Calculated properties

crystal & system & theory & remark & min E_seg vs. substitutional solute in bulk Ru (E_seg < 0: segregation favored) [eV] \\
\hline
hcp Ru (10-11)[1-210] symmetric tilt grain boundary containing Pd & one solute atom per 0.66 nm² & PBEsol & the same calculation in r2SCAN missed its lab check & -0.12 \\